1. orthorhombic NbVB₄ (Immm): r2SCAN meta-GGA density 6.01 g cm⁻³, decomposition energy (negative if stable) 33 meV per atom, cohesive energy 6.71 eV per atom, total DOS at the Fermi energy 0.29 per eV per atom